DFT results

Q: What does HSE06 give for Hf adsorbed on free-standing monolayer 1T-SnS2 (remark: the same atoms are lower as another defect; such sites, shapes and spins missed their lab check)?
A: The height of the Hf atom above the sheet's outer atomic plane (charge +1) is 0.67 Å, the Bader charge of the Hf atom (charge +1) is 1.93 e, the net spin moment (charge 0) is 0.0 μB, the distance from the Hf atom to its nearest neighbour, S (charge 0) is 2.36 Å, the height of the Hf atom above the sheet's outer atomic plane (charge 0) is 0.63 Å and the Bader charge of the Hf atom (charge 0) is 1.91 e.